Calculated properties

formula & symmetry & case & method & remark & vacancy–solute binding energy, positive for attraction [eV] \\
\hline
MoN & Pnma & vacancy-mediated beryllium diffusion, Mo-site substitution plus Mo vacancy, b < c < a cell convention & PBEsol on r2SCAN geometries & not checked against measurements; the perfect host can distort, which makes this less sure; a structure wasn't relaxed in its final electronic state & 1.03 \\